Simulation summary

Compound	System	Method	Remark	Result
the aqueous reaction HBr + GaCl2(PH2)(H2O) → PH3 + GaBrCl2(H2O)	undissociated molecules at 1 mol/L in pure water, no explicit solvent	ωB97M-V/C-PCM//B3LYP-D4	checked against only a few measurements	ΔG_rxn at 25 °C -71.9 kJ mol⁻¹
gas-phase reaction WO2Cl2 + SiH4 → WO2HCl + SiH3Cl	-	transition-state theory on ωB97M-V//PBE0-D3(BJ)	not checked against measurements	log10 of the reaction frequency per molecule (s⁻¹) in 100 Pa of co-reactant at 200 °C -8.8; log10 of the reaction frequency per molecule (s⁻¹) in 100 Pa of co-reactant at 300 °C -6.8; log10 of the reaction frequency per molecule (s⁻¹) in 100 Pa of co-reactant at 400 °C -5.3
amorphous Si3N4 with 4.3 NH2 and 4.3 NH per nm²	reaction N-H* + MoCl5 → N-MoCl4* + HCl at a full inhibitor layer of benzotriazole (bound by benzotriazole + NH2* → C6H4N3* + NH3; 3.4 per nm²), less one molecule per cell,, 1.16 nm² cell, gas at 10 Pa	transition-state theory on rev-vdW-DF2//r2SCAN+rVV10	not checked against measurements; from a constrained structure, not a true saddle; its edge-sharing tetrahedra may be unusually reactive; one patch of a glass that a learned potential made; the products lie above the transition state; the slab has a lower form; with estimated vibrations	lg(r_net / s⁻¹) per site, competing pathways excluded, T = 250 °C 2.6; lg(r_net / s⁻¹) per site, competing pathways excluded, T = 400 °C 1.9; lg(r_net / s⁻¹) per site, competing pathways excluded, T = 550 °C 1.3
perovskite SrTiO3 with 4 Ca for Sr in 8 formula units	one quasi-random cell, (001) film clamped to the lattice of LaNiO3, space group Pm, pseudocubic axes a ≤ b	LDA	not checked against measurements; for one orientation of the dopants	a 3.759 angstrom; b lattice parameter 3.759 angstrom; c-axis lattice constant 3.874 angstrom; volume per formula unit 54.74 Å^3
hydroxylated monoclinic ZrO2(-111), with 4.5 bridging OH per nm²	surface O atom (bonded to 3 Zr, and to C of the adsorbate; 0.9 Å below the adsorbate-free surface's top heavy atom) beside intact adsorbed HCOOH, coverage 0.75 per nm²	r2SCAN ΔSCF on r2SCAN+rVV10 geometries	its lab check passed, but had no case like this; at best metastable, as a reacted form is lower; a bond of the surface opens	O 1s XPS peak position on a binding-energy scale zeroed at the adsorbate-free surface's vacuum level and calibrated with one measured line 536.21 eV; O 1s BE shift from the substrate signal 1.55 eV; initial-state contribution to the substrate-referenced oxygen 1s binding-energy shift 0.99 eV; final-state component of the O 1s CLS (referenced to the substrate line) 0.56 eV
Se + Bi system (two neutral atoms in free space)	lowest-energy state found, separate α and β spatial orbitals	scalar-relativistic r2SCAN	-	net number of unpaired electrons at 1.4 Å 1; net number of unpaired electrons at 1.5 Å 1; net number of unpaired electrons at 1.6 Å 1; net number of unpaired electrons at 1.8 Å 1; net number of unpaired electrons at 2 Å 1; net number of unpaired electrons at 2.2 Å 1
amorphous InGaZnO4 with a low mass density of 4.75 g cm⁻³	In atom (bonded to 5 O and 1 H; to 5 O without the defect; 2.25 Å from the defect) at an O vacancy holding one H (charge +1; as H on metal; the missing O was bonded to 2 Ga and 1 Zn; nearest metals Zn at 2.0 Å, Ga at 2.5 Å, Ga at 3.3 Å, In at 3.6 Å and In at 3.7 Å)	LAK on r2SCAN geometries	such values missed their lab check, which had only other elements; a learned potential made the glass; includes a lasting rearrangement of the glass	indium-115 quadrupolar coupling C_Q 145 MHz
amorphous indium gallium zinc oxide with an atomic ratio of In:Ga:Zn = 2:1:2	Zn atom (bonded to 4 O; to 5 O without the defect; 2.79 Å from the defect) at an O vacancy (charge +2; the missing O was bonded to 2 In and 1 Zn; nearest metals In at 2.3 Å, In at 2.4 Å, Zn at 2.8 Å, In at 2.8 Å and In at 3.1 Å)	r2SCAN	not checked against measurements; a learned potential made the glass; without the cell's charged background, about 0.2 eV higher per unit of positive charge; with the core hole its sign may differ	initial-state chemical shift of the Zn 1s binding energy from its mean in the defect-free film 0.33 eV; initial-state chemical shift of the Zn 1s XPS binding energy from the same atom's defect-free value 0.43 eV
gas-phase ion-pair formation e⁻ + Mo(EtCp)(CO) → Mo(EtCp)⁻ + CO⁺ + e⁻	-	B2GP-PLYP-D3(BJ)//ωB97X-D3(BJ)	not checked against measurements; spin-contaminated	reaction threshold energy from thermochemistry at 0 K 15.72 eV
O-deficient monoclinic HfO2 (P21/c) with 4.69% of O sites vacant and uncompensated	Hf32O61 supercell, cell shape and volume relaxed to zero stress	r2SCAN+rVV10	not checked against measurements	⟨ε^S⟩, static relative permittivity 17.7; mean high-frequency relative permittivity 5.18; smallest eigenvalue of the static ε_r tensor at zero strain change 14.4; intermediate principal low-frequency dielectric constant at constant strain, ionic plus electronic 18.4; highest principal static relative permittivity at constant strain 20.2
an As dangling bond (backed by one As, one Ga and one In) near the interface of Al2O3 on As-terminated In0.5Ga0.5As(001)	1.4 Å into the In0.5Ga0.5As from interface 2, the lower As-terminated (001) face of In0.5Ga0.5As against Al2O3, total charge 0, reaction: among the atoms of As• + H2O, a step that breaks O-H and forms As-H	RPBE	one path at one site in one model; not checked against measurements	formation energy of the final state from the neutral dangling bond and gas-phase H2O -0.21 eV
an isolated pair of neutral Si and Mo atoms	lowest electronic state found, spin-unrestricted	scalar-relativistic r2SCAN	-	net number of unpaired electrons at 0.5 Å 0.00; net number of unpaired electrons at 0.6 Å 0.00; net number of unpaired electrons at 0.7 Å 0.00; net number of unpaired electrons at 0.8 Å 0.00; net number of unpaired electrons at 0.9 Å 0.00; net number of unpaired electrons at 1 Å 0.00
a free-standing (101) film of 8 cation layers cut from polar orthorhombic (Pca21) HfO2	polar axis c, with 1 × (O²⁻ added on the positive face and O²⁻ taken off on the negative face) per 36 Å² cell	r2SCAN+rVV10	not checked against measurements	percent change in the distance between cation planes 1 and 2 with respect to the bulk (counting from the positively polarized surface) -8.9 %; percent change in the distance between cation planes 2 and 3 with respect to the bulk (counting from the positively polarized surface) 0.4 %; percent change in the distance between cation planes 3 and 4 with respect to the bulk (counting from the positively polarized surface) -2.9 %; percent change in the distance between cation planes 4 and 5 with respect to the bulk (counting from the positively polarized surface) -0.5 %; percent change in the distance between cation planes 5 and 6 with respect to the bulk (counting from the positively polarized surface) -1.4 %; percent change in the distance between cation planes 6 and 7 with respect to the bulk (counting from the positively polarized surface) 1.4 %
the reaction RuH2(PF3)4* → RuH2(PF3)3* + PF3* on Al-terminated RuAl(100)	-	RPBE//rev-vdW-DF2	only an estimate, as no saddle converged; the reactant is unbound in this method, so this means little	forward barrier E_a,fwd, referenced to the adsorbed reactant 0.36 eV
amorphous indium gallium zinc oxide with an atomic ratio of In:Ga:Zn = 2:1:3	O atom (bonded to 1 In and 3 Zn; 3.37 Å from the defect) at an O vacancy (charge 0; the missing O was bonded to 2 In and 2 Zn; nearest metals Zn at 1.6 Å, In at 1.7 Å, In at 2.4 Å, Zn at 2.4 Å and Zn at 3.7 Å)	r2SCAN	such values missed their lab check; a learned potential made the glass	¹⁷O C_Q -2.57 MHz; EFG asymmetry parameter η 0.31
a 6-atom Ti cluster on W(110)	lowest heaped or upright form	r2SCAN+rVV10	-	closest Ti···Ti contact within the cluster 2.43 angstrom; shortest interatomic distance to W in the surface 2.43 angstrom; overall charge state of the cluster from Bader charge analysis 3.34 e; net spin magnetisation of the cluster by Hirshfeld partitioning 3.4 μ_B; E_adh (vs. isolated cluster at its as-adsorbed geometry, positive if bound) 19.55 eV